Q: What does r²SCAN+rVV10 give for AgVP2Se6 in P1?
A: The in-plane hole mass is 1.1 m0, the m_h* (DOS) is 1.3 m0, the effective density of states in the valence band at 300 K is 3.7e+19 cm⁻³, the separation of the two highest valence bands in the VBM spin channel is 0.24 eV and the ΔE to VB top of opposite spin is 0.14 eV.